{"formula": "PbHg3SSe3", "sg": "P3m1", "case": "ε_biax = -3% in the (0001) plane", "xc": "PBEsol", "theoretical electronic band gap [eV]": 0.0}
{"formula": "elemental iron", "sg": "Fm-3m", "case": "+1.2% shear deformation between [001] and [110]", "measured": "unstrained Fe (phase not stated): band gap 0 eV (a metal, no gap)", "xc": "rVV10", "theoretical electronic band gap [eV]": 0.0}
{"formula": "C22H24S2", "sg": "P-1", "case": "under an applied pressure of 1 GPa", "xc": "HSE06+D3", "theoretical electronic band gap [eV]": 3.4}
{"formula": "Hf3Ta4TiSi4", "sg": "Amm2", "case": "+2% biaxial strain in the (001) plane", "xc": "PBEsol", "theoretical electronic band gap [eV]": 0.0}
{"formula": "CrCu3", "sg": "I4/mmm", "xc": "HSE06", "theoretical electronic band gap [eV]": 0.0}
{"formula": "Ca4N2Se", "sg": "Cmcm", "case": "under an applied pressure of 15 GPa", "xc": "HSE06", "theoretical electronic band gap [eV]": 1.9}
{"formula": "ZrNb2WC4", "sg": "R3m", "xc": "OFR2", "theoretical electronic band gap [eV]": 0.0}
{"formula": "Ca2HfNb3Ir4", "sg": "C222", "xc": "HSE06", "theoretical electronic band gap [eV]": 0.0}
{"formula": "CsScS2", "sg": "P63/mmc", "xc": "HSE06", "theoretical electronic band gap [eV]": 2.7}
{"formula": "Mg3Zn2Te5", "sg": "Cm", "xc": "HSE06", "theoretical electronic band gap [eV]": 2.8}
{"formula": "strontium metatantalate", "sg": "P-31m", "case": "ε_biax = +2.4% in the (10-10) plane", "measured": "unstrained SrTa2O6 (phase not stated): band gap 4.4 eV (powder)", "xc": "HSE06", "theoretical electronic band gap [eV]": 6.0}
{"formula": "WRh7", "sg": "Fm-3m", "xc": "HSE06", "theoretical electronic band gap [eV]": 0.0}
{"formula": "LaYNi2Ge4", "sg": "Amm2", "case": "(001) plane strained biaxially by +1.5%, remaining dimensions unchanged", "xc": "r2SCAN", "theoretical electronic band gap [eV]": 0.0}
{"formula": "PdAuIn", "sg": "Imma", "xc": "r2SCAN", "theoretical electronic band gap [eV]": 0.0}
{"formula": "MgGeAs2", "sg": "I-42d", "xc": "PBEsol", "theoretical electronic band gap [eV]": 0.7}
{"formula": "C18H14O2Se2", "sg": "P-1", "case": "ε_biax = +1.5% in the (001) plane", "xc": "r2SCAN+D3(BJ)", "theoretical electronic band gap [eV]": 0.8}
{"formula": "LiSc2BiO6", "sg": "R3", "case": "-2.25% biaxial strain in the (0001) plane", "xc": "HISS", "theoretical electronic band gap [eV]": 4.9}
{"formula": "FeCo6Pt7", "sg": "C2/m", "case": "(001) plane strained biaxially by +3%, remaining dimensions unchanged", "xc": "PBEsol", "theoretical electronic band gap [eV]": 0.0}
{"formula": "digallium trisulfide", "sg": "R-3m", "case": "under an applied pressure of 3 GPa", "measured": "Ga2S3 (Cc) at ambient pressure: band gap 3.2 eV", "xc": "M08-SO", "theoretical electronic band gap [eV]": 2.9}
{"formula": "NbMnIn", "sg": "P63/mmc", "xc": "PBEsol", "theoretical electronic band gap [eV]": 0.0}
{"formula": "Mg2HgZnS4", "sg": "Cm", "case": "on the lattice of Cd2HgZnS4", "xc": "r2SCAN0", "theoretical electronic band gap [eV]": 3.1}
{"formula": "CrSCl", "sg": "P3m1", "xc": "SCAN0", "theoretical electronic band gap [eV]": 4.1}
{"formula": "Ba2LaTaO6", "sg": "P2_1/c", "case": "ε_biax = -1.2% in the (010) plane", "xc": "PBEsol", "theoretical electronic band gap [eV]": 3.6}
{"formula": "WZr2Se3Te3", "sg": "Cm", "case": "under an applied pressure of 4 GPa", "xc": "HISS", "theoretical electronic band gap [eV]": 0.0}